When the (11-20) facet of Ga₂CuAuO₄ in P-6m2 (7.5 Å film) is calculated with HISS+SOC (remark: doubtful: it includes the strain energy of another functional's geometry), the surface formation energy is 1.06 J/m2.

When the (110) facet of Al₅Sc₄Mg in P4/mmm (4.5 Å film) is calculated with LDA (remark: doubtful: it includes the strain energy of another functional's geometry), the surface formation energy is 1.30 J/m2.

We ran MACE-MPA-0 (machine-learned potential) on the (010) facet of Si₂CGe in C2/m (5.3 Å film) and found that its surface formation energy is 0.76 J/m2.

We ran PBEsol on the (100) facet of AlIn₂Zr in I4/mmm (6.2 Å film) and found that its surface formation energy is 1.44 J/m2.

We ran SevenNet-0 (machine-learned potential) on the (110) surface of Ti2RuNi2Al5 in P4/mmm (6.2 Å film) and found that its surface formation energy is 1.67 J/m2.

When the (100) facet of PbAu₂Y₂ in P4₂/mnm (7.9 Å film) is calculated with r2SCAN, the surface formation energy is 1.16 J/m2.

When the (11-20) surface of Ga3AlAs4 in P3m1 (6.0 Å film) is calculated with SevenNet-0 (machine-learned potential), the surface formation energy is 0.50 J/m2.

When the (100) facet of Ni₃PtFe₃Mn in Imm2 (8.9 Å film) is calculated with HSE06 (remark: doubtful: it includes the strain energy of another functional's geometry), the surface formation energy is 1.87 J/m2.

We ran HSE06 on the (100) surface of V8Ir in I4/mmm (4.4 Å film) (remark: doubtful: it includes the strain energy of another functional's geometry) and found that its surface formation energy is 3.40 J/m2.

We ran LDA on the (101) facet of Zn₅Sc₄Ca in P4/mmm (6.6 Å film) (remark: doubtful: it includes the strain energy of another functional's geometry) and found that its surface formation energy is 1.59 J/m2.

We ran r2SCAN on the (100) facet of MnV₂Ti in Immm (7.3 Å film) (remark: doubtful) and found that its surface formation energy is 2.12 J/m2.

We ran BLYP on the (110) facet of InPd₂ in C2/m (14.7 Å film) (remark: doubtful: it includes the strain energy of another functional's geometry) and found that its surface formation energy is 0.78 J/m2.

We ran PBEsol+SOC on the (100) facet of PtCo₂ in C2/m (3.9 Å film) and found that its surface formation energy is 2.59 J/m2.

When the (100) surface of Ag2HgGeSe4 in I-42m (14.7 Å film) is calculated with PBEsol, the surface formation energy is 0.40 J/m2.

We ran r2SCAN on the (010) facet of Sc₆Se₂S₃ in C2/m (16.4 Å film) and found that its surface formation energy is 1.04 J/m2.

When the (110) surface of MgIr4 in I4/m (8.6 Å film) is calculated with HSE06 (remark: doubtful: it includes the strain energy of another functional's geometry), the surface formation energy is 3.28 J/m2.

When the (100) facet of BiBaLi in P4/nmm (14.9 Å film) is calculated with r2SCAN (remark: doubtful: it includes the strain energy of another functional's geometry), the surface formation energy is 0.57 J/m2.

When the (110) surface of Sc6N5 in C2/m (9.1 Å film) is calculated with r2SCAN, the surface formation energy is 2.23 J/m2.

We ran HSE06 on the (100) facet of ZnRh₂Y₂ in C2/c (4.8 Å film) (remark: doubtful: it includes the strain energy of another functional's geometry) and found that its surface formation energy is 1.26 J/m2.

We ran HISS on the (001) facet of Zn₂Ag₂Au₃ in C2/m (6.3 Å film) (remark: doubtful: it includes the strain energy of another functional's geometry) and found that its surface formation energy is 1.28 J/m2.

We ran PBEsol on the (11-20) facet of CuRhIrBa in R3m (8.7 Å film) and found that its surface formation energy is 1.47 J/m2.

We ran r2SCAN+rVV10 on the (010) facet of Al₄Ni₂HfY in Amm2 (4.1 Å film) and found that its surface formation energy is 2.05 J/m2.

When the (010) facet of HgTl₂Se₂ in Pbam (22.8 Å film) is calculated with rev-vdW-DF2 (remark: doubtful: it includes the strain energy of another functional's geometry), the surface formation energy is 0.37 J/m2.

When the (110) facet of GaPdY₂ in P4/mmm (9.9 Å film) is calculated with PET-OMat-S (machine-learned potential), the surface formation energy is 0.94 J/m2.